Lu2MnSe4 [Fd-3m] by r²SCAN+SOC -> MCA constant 0.017 MJ/m³
NiIrPt2 [Cmmm] by DFT-r2SCAN -> EFG V_zz (Ir) 2.61 ×10²¹ V/m², EFG asymmetry (Ir) 0.77
CdIn4P4S [R3m] by HSE06+SOC -> Seebeck coefficient at zero doping and T = 600 K -813 uV/K
Tl2Hg2NiCl8 [C2/m] by r²SCAN+U+rVV10 -> theoretical smallest direct gap 2.54 eV, theoretical band gap with SOC 2.53 eV
Hf3RhIrCuAl3 [P-6] by DFT-r2SCAN -> EFG V_zz (Ir) 41.4 ×10²¹ V/m², EFG asymmetry (Ir) 0.00, magnitude of the Ir quadrupole coupling constant 817 MHz, highest Ir NQR frequency 409 MHz
Ca3Sc2Si3O12 (calcium scandium silicate) [Ia-3d], at 300 K by DFT-r2SCAN -> 100 × F_cubic/F_harmonic at classical thermal displacements 14, percentage of the inverse lifetime of heat-carrying phonons due to four-phonon collisions 4, percentage contribution of tunneling to thermal conductivity 19
Ba2IrH5 [I4mm] by r²SCAN shifted to the HSE06 gap -> direct-transition absorption coefficient α(589 nm) 14 per μm
AgGeSiP3 [Cm], hydrogen in an interstitial position (H_i) by DFT-HSE06 (remark: further charges may be stable) -> (−/+) transition level above the valence band 0.22 eV, (−/+) transition level below the conduction band 0.09 eV
RuOF [P4_12_12], 99Ru Mössbauer spectrum by DFT-r2SCAN -> EFG asymmetry (Ru) 0.44
LiHgBr3 [Cmc21] by r²SCAN+rVV10 -> EFG V_zz (Li) -0.029 ×10²¹ V/m², magnitude of the Li quadrupole coupling constant 0.028 MHz, highest Li NQR frequency 0.015 MHz, EFG V_zz (Hg) -22.7 ×10²¹ V/m², EFG asymmetry (Hg) 0.07
Hf4Pt3Au [Pm] by DFT-r2SCAN -> EFG V_zz (Au) 34.0 ×10²¹ V/m², EFG asymmetry (Au) 0.04, magnitude of the Au quadrupole coupling constant 450 MHz, highest Au NQR frequency 225 MHz
Hf2IrAl3 [P6_3/mmc] by DFT-r2SCAN -> magnitude of the Ir quadrupole coupling constant 144 MHz, highest Ir NQR frequency 72.2 MHz
amorphous Ge39Sn8Te53 by r²SCAN with HSE06's shift (remark: a learned potential made the glass; this method failed a lab check: Tauc gap, between like materials) -> theoretical Tauc optical gap 0.366 eV
pyrochlore yttrium digermanate, substitutional iron impurity at the yttrium site (Fe_Y), in the growth that favours it most by r²SCAN with HSE06 band edges -> formation energy at the VBM for charge state +2 -1.21 eV, formation energy at the VBM for charge state +1 -0.55 eV, formation energy at the VBM for charge state 0 0.37 eV
double perovskite barium indium tantalate, substitutional tungsten impurity at the tantalum site (W_Ta) by r²SCAN with HSE06 band edges (remark: further charges may be stable) -> (0/+) donor level above the valence band 4.12 eV, (0/+) donor level below the conduction band 1.76 eV, (−/0) acceptor level above the valence band 4.60 eV, (−/0) acceptor level below the conduction band 1.28 eV
Co4Ir3 [Immm] by r²SCAN+SOC -> MCA constant 12.8 MJ/m³, magnetic anisotropy energy (MAE) 1.8 meV per magnetic atom
monoclinic tungstia [P2_1/c], substitutional gadolinium impurity at the tungsten site (Gd_W), site 4e at 0.03 0.03 0.28 by r²SCAN with HSE06 band edges -> unpaired electron count excluding 4f shells at charge +3 0.00, unpaired electron count excluding 4f shells at charge +2 1
Yb3Ge5 on Ga2AsP(110) by r²SCAN with HSE06 band edges (remark: this method failed a lab check: a barrier's change between two contacts on one III–V crystal; this method failed a lab check: a barrier's change between two nitrides or other such compounds on Si or Ge) -> electron injection barrier 0.76 eV, hole injection barrier 1.05 eV
chalcopyrite MgGeP2(001) deposited on tetragonal AlInP2(001) [zincblende (100)], fit 2 by r²SCAN+rVV10 with HSE06 band edges (remark: not checked against measurements) -> valence band offset of MgGeP2 with respect to AlInP2 0.00 eV, conduction band offset of MgGeP2 with respect to AlInP2 -0.10 eV
NpNBr [P4/nmm] by r²SCAN+rVV10 -> nearest-neighbour Np–N distance 2.25 Å, nearest-neighbour Np–Br distance 3.20 Å
Mg2Rh5AlB2 [P4/mbm], electrons by r²SCAN+SOC (remark: The undoped crystal's own electrons and holes change the coefficient by 10 μV/K or more up to 10²¹ per cm³ at 300 K, up to 10²¹ at 600 K and up to 10²¹ at 900 K, and the second set's often at heavier doping and lower temperature too. Those values, of which some even have their sign reversed, hang on the overlap, and on giving electrons and holes the same relaxation time. r2SCAN can close a real gap) -> Seebeck coefficient α for a doping density of 1e+18/cm³ at 300 K 8 uV/K, Seebeck coefficient α for a doping density of 1e+19/cm³ at 300 K 8 uV/K, Seebeck coefficient α for a doping density of 1e+20/cm³ at 300 K 8 uV/K, Seebeck coefficient α for a doping density of 1e+21/cm³ at 300 K 9 uV/K
RhIrB [P2_1/m] by DFT-r2SCAN -> EFG V_zz (Ir) -10.6 ×10²¹ V/m², EFG asymmetry (Ir) 0.36, magnitude of the Ir quadrupole coupling constant 208 MHz, highest Ir NQR frequency 106 MHz
Ra2NbMoO6 [Fm-3m] by r²SCAN+SOC -> MCA constant 0.15 MJ/m³, magnetic anisotropy energy (MAE) 0.14 meV per magnetic atom
In0.3125Al0.6875N/In0.125Al0.875N on GaN(0001) by HSE06+SOC (remark: this method failed a lab check: barrier for holes) -> valence band offset of In0.3125Al0.6875N with respect to In0.125Al0.875N 0.258 eV